Relaxed structures from a DFT study of Ag3Sn (Pmmn); D0a structure, axes b < c < a, in shear on (001) along [010]

They can include metastable forms, forms that only their symmetry keeps from distorting, and reference structures, such as a clean host or a free molecule. Many lattices were held, and may come from another functional.

The crystal (Ag3Sn), relaxed in r2SCAN with its shear strain held at 1.4% and its other strains free:
{"group": "P2_1/m", "cell": {"a": 4.814, "b": 6.04, "c": 5.191, "beta": 90.8}, "sites": [["Ag", "2e", 0.2498, 0.75, 0.6742], ["Ag", "4f", 0.2502, 0.5006, 0.1634], ["Sn", "2e", 0.2499, 0.25, 0.669]]}

The crystal (Ag3Sn), relaxed in r2SCAN with its shear strain held at 3.5% and its other strains free:
{"group": "P2_1/m", "cell": {"a": 4.821, "b": 6.037, "c": 5.193, "beta": 92.0}, "sites": [["Ag", "2e", 0.2487, 0.75, 0.6747], ["Ag", "4f", 0.251, 0.5007, 0.1638], ["Sn", "2e", 0.2494, 0.25, 0.6695]]}

The crystal (Ag3Sn), relaxed in r2SCAN with its shear strain held at 7% and its other strains free:
{"group": "P2_1/m", "cell": {"a": 4.843, "b": 6.034, "c": 5.191, "beta": 94.01}, "sites": [["Ag", "2e", 0.2469, 0.75, 0.6772], ["Ag", "4f", 0.2517, 0.5006, 0.1663], ["Sn", "2e", 0.2489, 0.25, 0.6719]]}

The crystal (Ag3Sn), relaxed in r2SCAN with its shear strain held at 10.5% and its other strains free:
{"group": "P2_1/m", "cell": {"a": 4.876, "b": 6.026, "c": 5.192, "beta": 96.02}, "sites": [["Ag", "2e", 0.2454, 0.75, 0.6821], ["Ag", "4f", 0.2515, 0.5005, 0.1715], ["Sn", "2e", 0.2483, 0.25, 0.6763]]}

The crystal (Ag3Sn), relaxed in r2SCAN with its shear strain held at 14% and its other strains free:
{"group": "P2_1/m", "cell": {"a": 4.923, "b": 6.044, "c": 5.164, "beta": 98.09}, "sites": [["Ag", "2e", 0.244, 0.75, 0.6924], ["Ag", "4f", 0.2499, 0.5005, 0.1838], ["Sn", "2e", 0.2474, 0.25, 0.6878]]}

The crystal (Ag3Sn), relaxed in r2SCAN with its shear strain held at 8.75% and its other strains free:
{"group": "P2_1/m", "cell": {"a": 4.856, "b": 6.03, "c": 5.193, "beta": 95.02}, "sites": [["Ag", "2e", 0.2459, 0.75, 0.6794], ["Ag", "4f", 0.2518, 0.5006, 0.1686], ["Sn", "2e", 0.2486, 0.25, 0.6738]]}

The crystal (Ag3Sn), relaxed in r2SCAN with its shear strain held at 13.13% and its other strains free:
{"group": "P2_1/m", "cell": {"a": 4.909, "b": 6.028, "c": 5.183, "beta": 97.55}, "sites": [["Ag", "2e", 0.2444, 0.75, 0.6887], ["Ag", "4f", 0.2501, 0.5005, 0.179], ["Sn", "2e", 0.2478, 0.25, 0.6831]]}

The crystal (Ag3Sn), relaxed in r2SCAN with its shear strain held at 12.25% and its other strains free:
{"group": "P2_1/m", "cell": {"a": 4.896, "b": 6.025, "c": 5.19, "beta": 97.04}, "sites": [["Ag", "2e", 0.2447, 0.75, 0.686], ["Ag", "4f", 0.2507, 0.5005, 0.1759], ["Sn", "2e", 0.248, 0.25, 0.6802]]}

The crystal (Ag3Sn), relaxed in PBEsol with its shear strain held at 1.4% and its other strains free:
{"group": "P2_1/m", "cell": {"a": 4.762, "b": 5.95, "c": 5.134, "beta": 90.8}, "sites": [["Ag", "2e", 0.2497, 0.75, 0.6742], ["Ag", "4f", 0.2503, 0.501, 0.1632], ["Sn", "2e", 0.2499, 0.25, 0.6673]]}

The crystal (Ag3Sn), relaxed in PBEsol with its shear strain held at 3.5% and its other strains free:
{"group": "P2_1/m", "cell": {"a": 4.77, "b": 5.948, "c": 5.133, "beta": 92.01}, "sites": [["Ag", "2e", 0.2484, 0.75, 0.6748], ["Ag", "4f", 0.2512, 0.5009, 0.1638], ["Sn", "2e", 0.2493, 0.25, 0.668]]}

The crystal (Ag3Sn), relaxed in PBEsol with its shear strain held at 7% and its other strains free:
{"group": "P2_1/m", "cell": {"a": 4.792, "b": 5.945, "c": 5.131, "beta": 94.02}, "sites": [["Ag", "2e", 0.2469, 0.75, 0.6774], ["Ag", "4f", 0.2517, 0.5008, 0.1665], ["Sn", "2e", 0.2488, 0.25, 0.6706]]}

The crystal (Ag3Sn), relaxed in PBEsol with its shear strain held at 10.5% and its other strains free:
{"group": "P2_1/m", "cell": {"a": 4.825, "b": 5.938, "c": 5.131, "beta": 96.03}, "sites": [["Ag", "2e", 0.2452, 0.75, 0.682], ["Ag", "4f", 0.2517, 0.5008, 0.1713], ["Sn", "2e", 0.2481, 0.25, 0.6747]]}

The crystal (Ag3Sn), relaxed in PBEsol with its shear strain held at 14% and its other strains free:
{"group": "P2_1/m", "cell": {"a": 4.872, "b": 5.947, "c": 5.112, "beta": 98.08}, "sites": [["Ag", "2e", 0.2446, 0.75, 0.6911], ["Ag", "4f", 0.2498, 0.5006, 0.182], ["Sn", "2e", 0.2476, 0.25, 0.6846]]}

The crystal (Ag3Sn), relaxed in PBEsol with its shear strain held at 17.5% and its other strains free:
{"group": "P2_1/m", "cell": {"a": 4.929, "b": 6.118, "c": 4.938, "beta": 100.5}, "sites": [["Ag", "2e", 0.2593, 0.25, 0.7564], ["Ag", "4f", 0.2406, 0.5, 0.2552], ["Sn", "2e", 0.2598, 0.75, 0.7563]]}

The crystal (Ag3Sn), relaxed in PBEsol with its shear strain held at 8.75% and its other strains free:
{"group": "P2_1/m", "cell": {"a": 4.806, "b": 5.942, "c": 5.132, "beta": 95.02}, "sites": [["Ag", "2e", 0.2462, 0.75, 0.6791], ["Ag", "4f", 0.2518, 0.5008, 0.1683], ["Sn", "2e", 0.2484, 0.25, 0.6723]]}

The crystal (Ag3Sn), relaxed in PBEsol with its shear strain held at 13% and its other strains free:
{"group": "P2_1/m", "cell": {"a": 4.856, "b": 5.936, "c": 5.126, "beta": 97.48}, "sites": [["Ag", "2e", 0.2447, 0.75, 0.6877], ["Ag", "4f", 0.2504, 0.5007, 0.1777], ["Sn", "2e", 0.2479, 0.25, 0.6804]]}

The crystal (Ag3Sn), relaxed in PBEsol with its shear strain held at 12.01% and its other strains free:
{"group": "P2_1/m", "cell": {"a": 4.842, "b": 5.934, "c": 5.132, "beta": 96.9}, "sites": [["Ag", "2e", 0.2449, 0.75, 0.6846], ["Ag", "4f", 0.251, 0.5007, 0.1744], ["Sn", "2e", 0.248, 0.25, 0.6777]]}

The crystal (Ag3Sn), relaxed in RPBE with its shear strain held at 1.4% and its other strains free:
{"group": "P2_1/m", "cell": {"a": 4.937, "b": 6.181, "c": 5.314, "beta": 90.8}, "sites": [["Ag", "2e", 0.2498, 0.75, 0.6746], ["Ag", "4f", 0.2502, 0.5007, 0.1639], ["Sn", "2e", 0.2499, 0.25, 0.6679]]}

The crystal (Ag3Sn), relaxed in RPBE with its shear strain held at 3.5% and its other strains free:
{"group": "P2_1/m", "cell": {"a": 4.943, "b": 6.178, "c": 5.315, "beta": 92.01}, "sites": [["Ag", "2e", 0.248, 0.75, 0.6758], ["Ag", "4f", 0.2512, 0.5007, 0.1647], ["Sn", "2e", 0.2494, 0.25, 0.6685]]}

The crystal (Ag3Sn), relaxed in RPBE with its shear strain held at 7% and its other strains free:
{"group": "P2_1/m", "cell": {"a": 4.965, "b": 6.173, "c": 5.319, "beta": 94.01}, "sites": [["Ag", "2e", 0.247, 0.75, 0.6783], ["Ag", "4f", 0.2513, 0.5005, 0.1671], ["Sn", "2e", 0.2492, 0.25, 0.6705]]}

The crystal (Ag3Sn), relaxed in RPBE with its shear strain held at 10.5% and its other strains free:
{"group": "P2_1/m", "cell": {"a": 4.997, "b": 6.163, "c": 5.325, "beta": 96.01}, "sites": [["Ag", "2e", 0.2453, 0.75, 0.683], ["Ag", "4f", 0.2511, 0.5004, 0.1719], ["Sn", "2e", 0.2488, 0.25, 0.6744]]}

The crystal (Ag3Sn), relaxed in RPBE with its shear strain held at 14% and its other strains free:
{"group": "P2_1/m", "cell": {"a": 5.048, "b": 6.176, "c": 5.302, "beta": 98.06}, "sites": [["Ag", "2e", 0.2445, 0.75, 0.6935], ["Ag", "4f", 0.2487, 0.5004, 0.1846], ["Sn", "2e", 0.2486, 0.25, 0.686]]}

The crystal (Ag3Sn), relaxed in RPBE with its shear strain held at 8.75% and its other strains free:
{"group": "P2_1/m", "cell": {"a": 4.979, "b": 6.169, "c": 5.322, "beta": 95.01}, "sites": [["Ag", "2e", 0.2462, 0.75, 0.6804], ["Ag", "4f", 0.2513, 0.5005, 0.1693], ["Sn", "2e", 0.249, 0.25, 0.6722]]}

The crystal (Ag3Sn), relaxed in RPBE with its shear strain held at 12.25% and its other strains free:
{"group": "P2_1/m", "cell": {"a": 5.021, "b": 6.16, "c": 5.323, "beta": 97.02}, "sites": [["Ag", "2e", 0.2448, 0.75, 0.6869], ["Ag", "4f", 0.2501, 0.5004, 0.1764], ["Sn", "2e", 0.2487, 0.25, 0.6784]]}

The crystal (Ag3Sn), relaxed in RPBE with its shear strain held at 13.13% and its other strains free:
{"group": "P2_1/m", "cell": {"a": 5.035, "b": 6.163, "c": 5.316, "beta": 97.54}, "sites": [["Ag", "2e", 0.2447, 0.75, 0.6898], ["Ag", "4f", 0.2493, 0.5004, 0.18], ["Sn", "2e", 0.2487, 0.25, 0.6816]]}

The crystal (Ag3Sn), relaxed in RPBE with its shear strain held at 12.69% and its other strains free:
{"group": "P2_1/m", "cell": {"a": 5.028, "b": 6.161, "c": 5.32, "beta": 97.28}, "sites": [["Ag", "2e", 0.2448, 0.75, 0.6883], ["Ag", "4f", 0.2497, 0.5004, 0.1782], ["Sn", "2e", 0.2487, 0.25, 0.68]]}

The crystal (Ag3Sn), relaxed in RPBE with its shear strain held at 11.46% and its other strains free:
{"group": "P2_1/m", "cell": {"a": 5.008, "b": 6.164, "c": 5.322, "beta": 96.57}, "sites": [["Ag", "2e", 0.245, 0.75, 0.6851], ["Ag", "4f", 0.2505, 0.5004, 0.1747], ["Sn", "2e", 0.2489, 0.25, 0.6768]]}
